Simulation summary

Within ωB97M-V//ωB97X-D3(BJ), gaseous Ir(MeCp)(chd) (name: (1,3-cyclohexadiene)(methylcyclopentadienyl)iridium) (remark: the ion is at best metastable) is found to have a Ir 5d share of the extra electron's orbital in the rearranged anion of 52 %, a C 2p share of the extra electron's orbital in the rearranged anion of 34 %, a Ir 6s share of the extra electron's orbital in the rearranged anion of 6 % and a root-mean-square radius of the extra electron's orbital in the rearranged anion of 2.0 Å.